Computed values

Crystal; Space group; Functional; Remark; Electrical conductivity per relaxation time σ/τ of the undoped material in its most conductive direction at 300 K [×10¹⁸ per Ω m s]; Electrical conductivity per relaxation time σ/τ of the undoped material in its most conductive direction at 600 K [×10¹⁸ per Ω m s]; Electrical conductivity per relaxation time σ/τ of the undoped material in its most conductive direction at 900 K [×10¹⁸ per Ω m s]; σ/τ (no doping, second principal direction, T = 300 K) [×10¹⁸ per Ω m s]; σ/τ (no doping, second principal direction, T = 600 K) [×10¹⁸ per Ω m s]; σ/τ (no doping, second principal direction, T = 900 K) [×10¹⁸ per Ω m s]
monoclinic barium strontium indium arsenide (Ba2SrIn2As4); C2/m, #12; r2SCAN+SOC; The undoped crystal's own electrons and holes change the coefficient by 10 μV/K or more up to 10¹⁸ per cm³ at 600 K and up to 10¹⁹ at 900 K, and the second set's often at heavier doping and lower temperature too. Those values, of which some even have their sign reversed, hang on the gap, and on giving electrons and holes the same relaxation time. r2SCAN usually makes a gap too narrow. HSE06 gives these bands a gap of 0.73 eV; 0.00046; 0.13; 1.2; 0.00029; 0.072; 0.56